{"formula": "monoclinic Sr4Hf2ZrSnO12", "sg": "No. 10", "xc": "MACE-MPA-0 (machine-learned potential)", "formation energy per atom [eV/atom]": -3.23}
{"formula": "monoclinic Ta3Nb4VN8", "sg": "No. 8", "xc": "GGA-PBEsol", "formation energy per atom [eV/atom]": -1.32}
{"formula": "YSc3In2N6", "sg": "C2/m", "xc": "MACE-MPA-0 (machine-learned potential)", "formation energy per atom [eV/atom]": -1.13}
{"formula": "tetragonal GeAlAsSe", "sg": "No. 123", "xc": "PET-OMat-S (machine-learned potential)", "formation energy per atom [eV/atom]": -0.19}